Simulation summary

Task: estimate the G0W0 from r²SCAN (with r²SCAN's spin-orbit coupling added) result for Cd3SeS2 (Cmc21).
Answer: theoretical direct QP gap (G₀W₀+SOC) 2.17 eV and theoretical difference between the direct and fundamental band gaps (G0W0+SOC) 0.00 eV

Task: estimate the r²SCAN result for SrIn2SnN4 (P3121).
Answer: theoretical VBM–CBM gap 0.6 eV